With DFT-r2SCAN, we obtain for a Si dangling bond (backed by three O) with added SH near the interface of nitrided SiO2 on Si(001) (5.9 Å into the a-SiO$_2$ from interface 1) (remark: one site in one model; the site was built around H, so may be tight; a lower structure may be missing; not checked against measurements) a BE relative to a free SH radical (positive = bound), charge state 0 initial and final of 2.45 eV, a SH binding energy (positive = bound), free-radical reference, Fermi level at the top of the Si valence band of 2.45 eV, a binding energy of SH relative to the free radical (positive = bound), Fermi energy at the Si gap centre of 2.45 eV and an E$_b$ (>0 bound, free SH radical reference) with E$_F$ at the CBM of Si of 2.45 eV.

Calculations on LaCu$_2$Si$_2$ (I4/mmm, no. 139) ((101)-oriented single crystal, current in the (101) plane at 90° to [010], completely diffuse boundary scattering at the surfaces) with r²SCAN + a Boltzmann size-effect model (remark: not checked against measurements; its bulk resistivity comes from a calculation that missed its lab check) yield a thin-film resistivity at 295 K and 5 nm thickness of 24.3 μΩ-cm, a thin-film resistivity at 295 K and 10 nm thickness of 18.7 μΩ-cm and a thin-film resistivity at 295 K and 20 nm thickness of 15.5 μΩ-cm.

With DFT-PBEsol, we obtain for the band of the bend of OH bonded to Si (mixed with the Si-O stretch of OH bonded to Si; motion of the slab's own bonds; one mode per cell) at the reacting site after the step O-MoOCl3* + H2S → O-MoOCl2(SH)* + HCl (earlier: MoOCl4 binds at O-H and loses Cl as HCl) on low-cristobalite SiO$_2$(101) (single-silanol coverage: 4.9 nm⁻²) (cell covering 1.6 square nanometres) (remark: not checked against measurements; the product may have lower forms; less sure, as it couples to atoms that were held; rough, from few k-points) a sum of the two in-plane components of the infrared intensity per cell of 520 km/mol.

With r²SCAN+rVV10, we obtain for the reaction O-H* + O-Hf(OtBu)3* → (O)2Hf(OtBu)2* + tBuOH (later ligand exchange; following O-H* + Hf(OtBu)4 → O-Hf(OtBu)3* + tBuOH; the grafted Hf is bonded to two O of the surface) on hydroxylated m-HfO$_2$($\bar{1}$11), OH_t = 2.3 nm⁻² and OH_br = 2.3 nm⁻² (t = terminal, br = bridging) (cell cross-section 1.31 nm² parallel to the surface) (remark: not checked against measurements; may be largely strain) a reaction energy to the adsorbed products, before desorption of 1.25 eV.

Calculations on a vacancy on an As site with H incorporated, near the interface of Al$_2$O$_3$ on InAs(001) with In termination (depth 2.0 Å in InAs from interface 1, upper cation-terminated InAs(001)/Al$_2$O$_3$ interface) with DFT-r2SCAN (remark: one site in one model; a nearby site is lower; a lower state of another sort isn't counted; includes a wider rearrangement of the stack; the defect moves or rebonds away from this site; its depth differs with its charge; not checked against measurements) yield an energy gained by binding H, relative to interstitial H 7.0 Å into InAs, for E$_F$ at the InAs valence-band edge of 0.12 eV, a H binding energy, interstitial reference 7.0 Å into the InAs (positive = bound), E$_F$ at the InAs midgap of 0.12 eV and a binding energy of H (positive for bound) referenced to the H interstitial 7.0 Å deep in InAs, E$_F$ at the conduction-band minimum of InAs of 0.12 eV.

Calculations on a complex of substitutional Sr on the Hf site and substitutional W on the Hf site in HfZrO$_4$ (Pc, no. 7) (polar orthorhombic phase, Hf and Zr in alternate (001) planes, charge -2, spin 1, about C1 symmetry, nucleus: Hf with 7 O at 2.04 to 2.25 Å, 3.49 Å from the atom with the most spin) with DFT-HSE06 yield a site spin magnetisation (Voronoi-cell integration) of 0.003 electrons and an integrated d spin density inside the atomic PAW sphere of 0.002 electrons.

Calculations on an O atom (bonded to 1 Ga and 3 Zn; 2.84 Å from the defect) at interstitial H (charge -1; as a hydroxyl; nearest metals Zn at 2.3 Å, Zn at 2.4 Å, Zn at 2.5 Å, Ga at 2.5 Å and Zn at 2.7 Å) in amorphous gallium zinc oxide with an atomic Ga:Zn ratio of 1:5 with DFT-r2SCAN (remark: not checked against measurements; a learned potential made the glass; metals trap two of the electrons, and in HSE06 such forms are almost never as stable as charge +1; includes a lasting rearrangement of the glass; without the cell's charged background, about 0.2 eV higher per unit of positive charge; with the core hole its sign may differ) yield an O 1s binding energy shift without final-state effects, relative to the O average in the defect-free film of 0.27 eV and an initial-state O 1s core-level binding energy shift relative to the same atom in the defect-free structure of -0.17 eV.

With RPBE//rev-vdW-DF2, we obtain for the reaction Ir(CH2CHCHCH2)(Cp)* → Ir(CH2CHCHCH2)* + (Cp)* on Ir(211) precovered with 7.7 NH per nm² (1.82 nm² of surface per periodic cell) (remark: the clean surface was searched harder than the layer; the clean surface's value is doubtful) an E$_{TS}$(covered) − E$_{TS}$(clean), both relative to the gas phase of 4.59 eV.

Calculations on a free-standing (111) slab of polar orthorhombic (Pca21) HfO$_2$ with 6 cation layers (c as the polar axis, per 1×2 cell of area 90 Å²: 2 Y replacing Hf in the innermost layers, 1 O missing, negative surface decorated with 2 H⁺ and positive surface with as many OH⁻) with LDA on r²SCAN+rVV10 geometries (remark: not checked against measurements) yield a dopant formation energy with bixbyite Y$_2$O$_3$ as source and monoclinic HfO$_2$ as sink of 0.470 eV per Y.

Calculations on the reaction HCHO* → HCO* + H* on Ru(0001) precovered with 1.3 DMPD per nm² (1.59 nm² cell, dmpd: 2,4-dimethylpentadienyl) with harmonic transition-state theory on rev-vdW-DF2 (remark: this method missed its lab check on clean surfaces' barriers) yield a lg(k$_{fwd}$/s⁻¹) at 200 °C of 11.4, a lg(k$_{fwd}$/s⁻¹) at 300 °C of 11.7 and a lg(k$_{fwd}$/s⁻¹) at 400 °C of 12.0.

With DFT-r2SCAN, we obtain for a complex of substitutional S on the As site and substitutional Si on the Ga site in ZB GaAs (charge 0, C3v symmetry, atom: the defect's S, with 3 Ga as neighbours) an Einstein wavenumber ν̃_E in the stiffest direction with the remaining atoms held fixed of 300 cm⁻¹, an Einstein-oscillator wavenumber ν̃_E for one atom vibrating along its second-stiffest axis in an otherwise rigid lattice of 299 cm⁻¹ and a lowest vibrational wavenumber from the single-atom partial Hessian (all other atoms frozen) of 129 cm⁻¹.

Calculations on the reaction O-H* + O-SnI3* → (O)2SnI2* + HI (later ligand exchange; following O-H* + SnI4 → O-SnI3* + HI; the grafted Sn is bonded to one O and one OH of the surface) on hydroxylated rutile SnO$_2$(110) (4.7 terminal OH nm⁻², 4.7 bridging OH nm⁻²) (cell cross-section 1.29 nm² parallel to the surface) with rev-vdW-DF2//r²SCAN+rVV10 (remark: not checked against measurements; sensitive to the slab's thickness) yield an overall reaction energy, products separated of 1.27 eV, a reaction energy to the adsorbed products, before desorption of 1.02 eV and an energy required to desorb the gaseous product of 0.24 eV.

With G0W0@ωB97X-D3(BJ)//ωB97X-D3(BJ), we obtain for gaseous RuCl(CO)4 (name: tetracarbonylchlororuthenium) (remark: not checked against measurements) an E$_B$ of occupied level 1 (numbered from the HOMO, degenerate levels grouped) of 7.8 eV, an E$_B$ of occupied level 2 (numbered from the HOMO, degenerate levels grouped) of 9.6 eV, an E$_B$ of occupied level 3 (numbered from the HOMO, degenerate levels grouped) of 9.8 eV, an E$_B$ of occupied level 4 (numbered from the HOMO, degenerate levels grouped) of 9.8 eV, an E$_B$ of occupied level 5 (numbered from the HOMO, degenerate levels grouped) of 10.4 eV and an E$_B$ of occupied level 6 (numbered from the HOMO, degenerate levels grouped) of 10.7 eV.

Calculations on the gas-phase dissociation WCl5(OtBu)⁻ → WCl4(OtBu)⁻ + Cl with ωB97M-V//ωB97X-D3(BJ) (remark: not checked against measurements; far from the other functionals) yield a D(0 K) of 3.20 eV.

Calculations on a Cl atom (bonded to 3 Co of the surface; one of 3 alike) of reacted InCl3 (split into In (on Co) and 3 × Cl (on Co)) on bare Co(0001) (coverage 1.19 per nm²) with RPBE ΔSCF on r²SCAN+rVV10 geometries (remark: its lab check passed, but had no case like this; other products may be lower) yield a Cl 2p3/2 binding energy (referenced to the Fermi level, calibrated to one measured line) of 198.77 eV.

With LAK with a full core hole on r²SCAN geometries, we obtain for an O atom (neighbours In at 2.07 Å (which has 5 O), In at 2.12 Å (6 O), In at 2.15 Å (6 O); 2.21 Å from the defect) at an O vacancy (charge +2; the missing O was bonded to 3 In; nearest metals In at 2.0 Å, In at 2.1 Å, In at 2.2 Å, In at 3.4 Å and In at 3.6 Å) in In$_2$O$_3$ in the amorphous phase (smeared by 1 eV, energy axis anchored to the peak position measured for ZnO) (remark: such values missed their lab check; a learned potential made the glass) a X-ray absorption onset E$_{onset}$ at the O K edge (0.25 Mb criterion) of 531.39 eV, a centre of gravity of the oxygen K-edge X-ray absorption spectrum over 528–548 eV of 537.82 eV, a position of the 1st of 3 absorption peaks at the O K edge of 533.2 eV, a photon energy of O K-edge absorption peak 2 of 3 of 536.4 eV and a photon energy at the 3rd of 3 O K-edge absorption maxima of 539.6 eV.

Calculations on the band of the Ru-C stretch of CH bonded to two C and Ru (mixed with the skeletal bend at CH bonded to two C and Ru; one mode per cell) at the reacting site after the step Si-H* + Ru(EtCp)(dmpd) → Si-Ru(EtCp)* + Hdmpd (dmpd = 2,4-dimethylpentadienyl) on Si(100)-(2×1), with one H on each dimer atom (1.2 nm² cell) with DFT-PBEsol (remark: not checked against measurements; the product may have lower forms; rough, from few k-points) yield a sum of the two in-plane components of the infrared intensity per cell of 30 km/mol.

Calculations on Cu(hfac)(cod) adsorbed on Al-terminated θ-CuAl2(001) precovered with 3.8 C2H5 per nm² (1.83 nm² cell, cod: 1,5-cyclooctadiene, hfac: hexafluoroacetylacetonate) with RPBE//rev-vdW-DF2 (remark: a rough estimate, and no saddle; the path's top lies elsewhere) yield an adlayer penetration energy, referenced to the gas-phase molecule of 2.85 eV.

With DFT-r2SCAN, we obtain for a Ga atom (bonded to 4 O; 2.31 Å from the defect) at interstitial H (charge -1; as a hydroxyl; nearest metals Ga at 2.3 Å, Ga at 2.5 Å, Ga at 2.6 Å, Ga at 2.7 Å and Ga at 2.7 Å) in amorphous indium gallium oxide with an atomic In:Ga ratio of 1:5 (remark: such values missed their lab check; a learned potential made the glass; metals trap two of the electrons, and in HSE06 such forms are almost never as stable as charge +1; includes a lasting rearrangement of the glass) a ⁷¹Ga QCC (C_Q) of -22.2 MHz and an EFG asymmetry parameter η of 0.36.

With r²SCAN+rVV10, we obtain for the etch step F2(g) → F (on a further Ge and a further Ge) + F (on the site's neighbour Ge), with the surface's Ge-Ge parted (the first reaction of F2 near the Ge-Ge back bond of (*Ge)2(*GeF)GeF) on F-terminated Ge(100)-(2×1) (one F per dimer atom) (computational cell spanning 1.28 nm² in the surface plane) (remark: so low a frequency is only rough) a lower bound on the wavenumber of the unstable (imaginary) mode at the TS of 122 cm⁻¹.

With r²SCAN molecular dynamics, we obtain for a knocked-on oxygen atom in InGaZnO$_4$ (layered, Ga/Zn-ordered structure, axes b < a < c, bonded to 2 Ga and 2 Zn, 182-atom cell at 0 K, kicked about 3° off [-100], 58° from pointing at a bonded neighbour, on a line that passes 0.5 Å from the Ga atom 3.9 Å ahead, one trajectory after a recoil of 24.8 eV) a distance between the initial and final positions of the primary knock-on atom (PKA) of 3.0 Å.

Calculations on W GB diffusion in fcc Rh (along the Σ3(111)[1$\bar{1}$0] STGB) with RPBE (remark: the same calculation in r2SCAN missed its lab check) yield a segregation energy from the energetically most favorable site in bulk rhodium (negative if exothermic) of -0.05 eV.

With DFT-r2SCAN, we obtain for a Ga atom (with a share of the trapped electrons; neighbours O at 1.86, 1.90 and 1.95 Å; nearest metal Ga at 2.46 Å; 1.48 Å from the defect) at an O vacancy with one H 2.1 Å away (charge -1; as H on metal; the missing O was bonded to 3 Ga; the metals nearest to the vacant site are Ga at 1.5 Å, Ga at 1.7 Å, Ga at 2.5 Å, Ga at 3.5 Å and Zn at 3.5 Å) in amorphous gallium zinc oxide with an atomic Ga:Zn ratio of 5:1 (remark: a learned potential made the glass; metals trap two of the electrons) a sphere-projected s population difference for the same atom (defective minus defect-free) of 0.08.

With optB88-vdW//rev-vdW-DF2, we obtain for the reaction Mo(Cp)* → Mo(cyclo[CCHCHCHCH])* + H* on Mo/Si-terminated tetragonal MoSi2(110) (remark: this method puts whole depositions too far uphill) a ΔE$_{rxn}$ (species adsorbed separately) of 0.39 eV.